DFT results

[r2SCAN] MoTiC2(101) surface in C2/m: workfunction = 4.0 eV